Relaxed structures from a DFT study of these cases:
- the (10-11)[1-210] symmetric tilt grain boundary in hcp Ru; pulled along its normal at 0 K with the lateral lattice held, 28-site bicrystal 2.7 Å across at its narrowest with boundaries 14 Å apart
- a perfect crystal of hcp Ru; pulled normal to (10-11) at 0 K with the lateral lattice held and no shear, in its smallest cell

They can include metastable forms, forms that only their symmetry keeps from distorting, and reference structures, such as a clean host or a free molecule. Many lattices were held, and may come from another functional. Learned potentials proposed many of the starting structures, and made any amorphous part.

A periodic cell (2 Ru atoms), relaxed in r2SCAN with the lattice held, which leaves a tensile stress of 42.8 GPa along z:
2
Lattice="1.3541 1.1293 2.6105 -1.3541 1.1293 2.6105 0 -3.7412 2.6105" pbc="T T T"
Ru 0 -2.002 3.538
Ru 0 0.519 4.294

A periodic cell (2 Ru atoms), relaxed in r2SCAN with the lattice held, which leaves a tensile stress of 47.5 GPa along z:
2
Lattice="1.3541 1.1293 2.4563 -1.3541 1.1293 2.4563 0 -3.7412 2.4563" pbc="T T T"
Ru 0 -2.036 3.397
Ru 0 0.554 3.972

A periodic cell (2 Ru atoms), relaxed in r2SCAN with the lattice held, which leaves a tensile stress of 47.6 GPa along z:
2
Lattice="1.3541 1.1293 2.4409 -1.3541 1.1293 2.4409 0 -3.7412 2.4409" pbc="T T T"
Ru 0 -2.038 3.383
Ru 0 0.555 3.939

A periodic cell (2 Ru atoms), relaxed in PBEsol with the lattice held, which leaves a tensile stress of 0.2 GPa along z:
2
Lattice="1.3462 1.1228 2.0436 -1.3462 1.1228 2.0436 0 -3.7196 2.0436" pbc="T T T"
Ru 0 -2.042 2.894
Ru 0 0.568 3.237

A periodic cell (2 Ru atoms), relaxed in PBEsol with the lattice held, which leaves a tensile stress of 17.0 GPa along z:
2
Lattice="1.3462 1.1228 2.1049 -1.3462 1.1228 2.1049 0 -3.7196 2.1049" pbc="T T T"
Ru 0 -2.04 2.983
Ru 0 0.566 3.332

A periodic cell (2 Ru atoms), relaxed in PBEsol with the lattice held, which leaves a tensile stress of 29.7 GPa along z:
2
Lattice="1.3462 1.1228 2.1662 -1.3462 1.1228 2.1662 0 -3.7196 2.1662" pbc="T T T"
Ru 0 -2.038 3.068
Ru 0 0.564 3.431

A periodic cell (2 Ru atoms), relaxed in PBEsol with the lattice held, which leaves a tensile stress of 38.8 GPa along z:
2
Lattice="1.3462 1.1228 2.2275 -1.3462 1.1228 2.2275 0 -3.7196 2.2275" pbc="T T T"
Ru 0 -2.036 3.149
Ru 0 0.562 3.534

A periodic cell (2 Ru atoms), relaxed in PBEsol with the lattice held, which leaves a tensile stress of 45.0 GPa along z:
2
Lattice="1.3462 1.1228 2.2888 -1.3462 1.1228 2.2888 0 -3.7196 2.2888" pbc="T T T"
Ru 0 -2.034 3.224
Ru 0 0.56 3.642

A periodic cell (2 Ru atoms), relaxed in PBEsol with the lattice held, which leaves a tensile stress of 48.7 GPa along z:
2
Lattice="1.3462 1.1228 2.3502 -1.3462 1.1228 2.3502 0 -3.7196 2.3502" pbc="T T T"
Ru 0 -2.031 3.292
Ru 0 0.557 3.758

A periodic cell (2 Ru atoms), relaxed in PBEsol with the lattice held, which leaves a tensile stress of 50.1 GPa along z:
2
Lattice="1.3462 1.1228 2.4115 -1.3462 1.1228 2.4115 0 -3.7196 2.4115" pbc="T T T"
Ru 0 -2.027 3.353
Ru 0 0.553 3.882

A periodic cell (2 Ru atoms), relaxed in PBEsol with the lattice held, which leaves a tensile stress of 49.8 GPa along z:
2
Lattice="1.3462 1.1228 2.4728 -1.3462 1.1228 2.4728 0 -3.7196 2.4728" pbc="T T T"
Ru 0 -2.021 3.409
Ru 0 0.547 4.009

A periodic cell (2 Ru atoms), relaxed in PBEsol with the lattice held, which leaves a tensile stress of 48.1 GPa along z:
2
Lattice="1.3462 1.1228 2.5341 -1.3462 1.1228 2.5341 0 -3.7196 2.5341" pbc="T T T"
Ru 0 -2.01 3.463
Ru 0 0.536 4.139

A periodic cell (2 Ru atoms), relaxed in PBEsol with the lattice held, which leaves a tensile stress of 45.8 GPa along z:
2
Lattice="1.3462 1.1228 2.5954 -1.3462 1.1228 2.5954 0 -3.7196 2.5954" pbc="T T T"
Ru 0 -1.995 3.521
Ru 0 0.521 4.266

A periodic cell (2 Ru atoms), relaxed in PBEsol with the lattice held, which leaves a tensile stress of 50.1 GPa along z:
2
Lattice="1.3462 1.1228 2.4421 -1.3462 1.1228 2.4421 0 -3.7196 2.4421" pbc="T T T"
Ru 0 -2.025 3.381
Ru 0 0.551 3.945

A periodic cell (2 Ru atoms), relaxed in PBEsol with the lattice held, which leaves a tensile stress of 50.0 GPa along z:
2
Lattice="1.3462 1.1228 2.4574 -1.3462 1.1228 2.4574 0 -3.7196 2.4574" pbc="T T T"
Ru 0 -2.024 3.395
Ru 0 0.55 3.977

A periodic cell (2 Ru atoms), relaxed in RPBE with the lattice held, which leaves a tensile stress of 0.1 GPa along z:
2
Lattice="1.3676 1.1406 2.076 -1.3676 1.1406 2.076 0 -3.7786 2.076" pbc="T T T"
Ru 0 -2.074 2.94
Ru 0 0.577 3.288

A periodic cell (2 Ru atoms), relaxed in RPBE with the lattice held, which leaves a tensile stress of 14.5 GPa along z:
2
Lattice="1.3676 1.1406 2.1383 -1.3676 1.1406 2.1383 0 -3.7786 2.1383" pbc="T T T"
Ru 0 -2.073 3.03
Ru 0 0.575 3.385

A periodic cell (2 Ru atoms), relaxed in RPBE with the lattice held, which leaves a tensile stress of 25.3 GPa along z:
2
Lattice="1.3676 1.1406 2.2006 -1.3676 1.1406 2.2006 0 -3.7786 2.2006" pbc="T T T"
Ru 0 -2.071 3.116
Ru 0 0.573 3.486

A periodic cell (2 Ru atoms), relaxed in RPBE with the lattice held, which leaves a tensile stress of 32.8 GPa along z:
2
Lattice="1.3676 1.1406 2.2629 -1.3676 1.1406 2.2629 0 -3.7786 2.2629" pbc="T T T"
Ru 0 -2.069 3.197
Ru 0 0.571 3.592

A periodic cell (2 Ru atoms), relaxed in RPBE with the lattice held, which leaves a tensile stress of 37.9 GPa along z:
2
Lattice="1.3676 1.1406 2.3252 -1.3676 1.1406 2.3252 0 -3.7786 2.3252" pbc="T T T"
Ru 0 -2.066 3.272
Ru 0 0.569 3.703

A periodic cell (2 Ru atoms), relaxed in RPBE with the lattice held, which leaves a tensile stress of 40.8 GPa along z:
2
Lattice="1.3676 1.1406 2.3874 -1.3676 1.1406 2.3874 0 -3.7786 2.3874" pbc="T T T"
Ru 0 -2.063 3.34
Ru 0 0.566 3.822

A periodic cell (2 Ru atoms), relaxed in RPBE with the lattice held, which leaves a tensile stress of 41.3 GPa along z:
2
Lattice="1.3676 1.1406 2.512 -1.3676 1.1406 2.512 0 -3.7786 2.512" pbc="T T T"
Ru 0 -2.051 3.458
Ru 0 0.554 4.078

A periodic cell (2 Ru atoms), relaxed in RPBE with the lattice held, which leaves a tensile stress of 39.7 GPa along z:
2
Lattice="1.3676 1.1406 2.5743 -1.3676 1.1406 2.5743 0 -3.7786 2.5743" pbc="T T T"
Ru 0 -2.039 3.513
Ru 0 0.541 4.21

A periodic cell (2 Ru atoms), relaxed in RPBE with the lattice held, which leaves a tensile stress of 37.6 GPa along z:
2
Lattice="1.3676 1.1406 2.6366 -1.3676 1.1406 2.6366 0 -3.7786 2.6366" pbc="T T T"
Ru 0 -2.021 3.572
Ru 0 0.523 4.338

A periodic cell (2 Ru atoms), relaxed in RPBE with the lattice held, which leaves a tensile stress of 41.7 GPa along z:
2
Lattice="1.3676 1.1406 2.4809 -1.3676 1.1406 2.4809 0 -3.7786 2.4809" pbc="T T T"
Ru 0 -2.056 3.429
Ru 0 0.558 4.013

A periodic cell (2 Ru atoms), relaxed in RPBE with the lattice held, which leaves a tensile stress of 41.8 GPa along z:
2
Lattice="1.3676 1.1406 2.4653 -1.3676 1.1406 2.4653 0 -3.7786 2.4653" pbc="T T T"
Ru 0 -2.058 3.415
Ru 0 0.561 3.981
